Simulation summary

## m-ZrO2, Ni on the Zr site, charge -1, spin 1/2, about C1 symmetry, nucleus: O with 1 Ni at 2.00 Å and 3 Zr at 2.18 to 2.30 Å, 2.0 Å from the atom with the most spin
r2SCAN on HSE06 geometries results
quadrupolar coupling constant χ of oxygen-17: -4.04 MHz
Voronoi spin population of the atom: -0.033 electrons

## bare TiN (100) substrate, I atom (in H2ISi; bonded to Si, and to Ti of the surface) of the adsorbed product of the step SiH2I2 → SiH2I* + I*, coverage 0.86 per nm²
PBEsol ΔSCF on r2SCAN+rVV10 geometries results
remark: not checked against measurements; the program warned about the relaxation's electronic state; the product may have lower forms
I 3d5/2 binding energy shift relative to I bonded to Si in gas-phase SiH2I2 (work function of the adsorbate-free surface added): -3.58 eV

## monoclinic HfO2 (space group P2_1/c), H-Ca pair (H_{i}–Ca_{Hf}), net spin 1 μB at charge +2 and 0 μB at charge +1
r2SCAN + one-dimensional multiphonon theory with HSE06 coupling results
remark: the same atoms are lower as another defect; one charge would lose its carrier to a band; the host also self-traps holes; from an extrapolated curve; such values missed their lab check badly, and real capture can be far faster
direct multiphonon-emission cross section for valence-band hole capture at room temperature, q = +1: 2.1e-21 cm²

## α-cristobalite SiO2(101) surface with 4.9 single silanol groups per nm², band of the O-H stretch of weakly hydrogen-bonded OH bonded to Si (4 modes per cell) at the reacting site before the step O-MoOCl3* + H2O → O-MoOCl2(OH)* + HCl (earlier: MoOCl4 binds at O-H and loses Cl as HCl), 1.6 nm² cell
r2SCAN+rVV10 results
d_avg of the bonds involved in the stretching mode: 0.964 Å
axial component of the bond's Cartesian interatomic force constant: 48.6 eV/Å²
length of the H···Cl or H···O hydrogen bond: 2.53 Å

## Si3N4 on the polar faces of Al0.25Ga0.75N, N atom (bonded to 1 H at 1.03 Å, 2 Si at 1.84 to 2.10 Å and 1 Ga at 2.03 Å; 3.4 Å from the defect's centre; 1.3 Å into the amorphous Si3N4 from the interface at the metal face (0001) of Al0.25Ga0.75N) at a Ga dangling bond (backed by three N) (charge -1; 0.5 Å into the Al0.25Ga0.75N from the interface at the metal face (0001) of Al0.25Ga0.75N) in a stack
PBEsol ΔSCF on HSE06 geometries results
remark: atoms' shifts narrowly missed their lab check; one small model of the interface; the defect has rebonded away from its first site; includes this model's interface dipole
N 1s XPS peak shift towards higher binding energy from the mean peak position inside defect-free Al0.25Ga0.75N: 0.47 eV
initial-state component of the N 1s binding-energy shift, referenced to the average peak position inside the pristine Al0.25Ga0.75N: 0.21 eV
ΔEB(N 1s), final-state component, referred to the average line inside the Al0.25Ga0.75N in the defect-free structure: 0.26 eV

## Ge–Ge oxidation by H2O2(aq) in the Ge(OH)2F-GeH3 cluster model of Ge, 3 further explicit waters, etchant at 1 mol/L, multistep oxidation
ωB97M-V/C-PCM//B3LYP-D4 results
remark: this method missed its lab check; the change with temperature is unreliable; ωB97M-V's barriers for Ge and SiGe are far above those from measured etch rates
log10 of the per-bond transition state theory rate in s⁻¹ at 80 °C in 1 M etchant: -4.4

## amorphous InGaZnO_x (In/Ga/Zn molar ratio 4/1/1), O atom (bonded to 4 In; 3.34 Å from the defect) at an O vacancy with one H 4.0 Å away (charge -1; as H on metal; the missing O was bonded to 4 In; the metals nearest to the vacant site are In at 1.7 Å, In at 1.9 Å, In at 2.0 Å, Zn at 3.7 Å and Ga at 3.8 Å)
LAK on r2SCAN geometries results
remark: such values missed their lab check; a learned potential made the glass; metals trap two of the electrons, and in HSE06 such forms are almost never as stable as charge +1
¹⁷O quadrupole coupling constant (C_Q): 1.52 MHz

## the gas-phase oxidative addition Ru(Me-amd)2(CO) + SiH2Cl2 → RuH(Me-amd)2(SiHCl2)(CO), Me-amd: N,N'-dimethylacetamidinate
ωB97X-D3(BJ) results
remark: the bond is only partly broken in the product
product Si-H distance for the bond that was broken: 1.78 Å
MBO of the broken Si–H bond in the product: 0.39
length of the newly formed Ru–Si bond in the product: 2.35 Å
BO_Mayer(Ru–Si) of the new bond in the product: 0.68
length of the newly formed Ru–H bond in the product: 1.61 Å
BO_Mayer(Ru–H) of the new bond in the product: 0.59

## Rh(C2H4)2(acac) adsorbed on Rh(100), acac: acetylacetonate
detailed balance with unit sticking on rev-vdW-DF2 results
remark: this method missed its lab check on binding energies
log10 k_des(200 °C) in s⁻¹: -12.9
log10 k_des(300 °C) in s⁻¹: -7.2
log10 k_des(400 °C) in s⁻¹: -3.2

## rock-salt MgO, He at an interstitial site, in the lowest form on its migration path
HSE06 results
remark: not checked against measurements
principal value of the isotropic elastic dipole tensor, P, for q = 0 (positive = expansive): 6.9 eV

## zinc-blende InSb, Ba on the In site
HSE06 + a hydrogenic model with r2SCAN's band mass results
remark: an unsure finite-size correction; not converged with the cell's size; spin-orbit coupling matters here, and is left out; this method missed its lab check
(1+/0) thermodynamic transition level above the valence band edge: 0.36 eV
donor ionization energy (1+/0): 0.00 eV

## pristine anatase TiO2(101), C atom (bonded to O and Co; one of 2 alike) of intact adsorbed CoCp(CO)2, coverage 0.86 per nm²
r2SCAN+rVV10 results
C–O bond length: 1.15 Å
C–Co bond length: 1.73 Å
vertical offset Δz from the highest non-H atom of the pre-adsorption surface: 2.6 Å

## amorphous InGaZnO_x (In/Ga/Zn molar ratio 10/1/1), In atom (bonded to 5 O at 2.10 to 2.21 Å) (the higher in coupling of 2 such), defect-free, quenched sample 7
LAK on r2SCAN geometries results
remark: such values missed their lab check, which had only other elements; a learned potential made the glass
¹¹⁵In NMR quadrupolar coupling parameter C_Q: 266 MHz

## a-InGaO (In:Ga = 3:1), O atom (bonded to 2 In and 2 Ga at 1.93 to 2.47 Å), defect-free, quenched sample 7
r2SCAN with semicore states results
remark: such values missed their lab check; a learned potential made the glass
¹⁷O quadrupole coupling constant (C_Q): -2.42 MHz

## Ta segregant at the coincidence interface between Mo(110) and β-Si3N4(0001), one solute atom per 1.05 nm², matched at 15:2 surface cells, rotated by 19.5°, Si3N4 strained by 3.6% and 1.5%
RPBE results
remark: the same calculation in r2SCAN missed its lab check; an idealized interface, with no sites tried inside the Si3N4; the fracture surfaces are metastable; the parted face has a broken bond, near which the guest sits; includes a transfer of charge that parted faces wouldn't have
Rice-Wang strengthening energy per solute atom (positive = strengthening, negative = embrittling), solute remaining on the Si3N4 surface: -0.28 eV

## a-InZnO (In:Zn = 1:1), Zn atom (bonded to 4 O; 2.32 Å from the defect) at an O vacancy holding one H (charge +1; as H on metal; the missing O was bonded to 2 In and 2 Zn; nearest metals Zn at 1.9 Å, In at 2.1 Å, In at 2.2 Å, Zn at 2.3 Å and Zn at 3.0 Å)
r2SCAN results
remark: such values missed their lab check; a learned potential made the glass
⁶⁷Zn NQCC (C_Q): -17.7 MHz
quadrupolar asymmetry: 0.69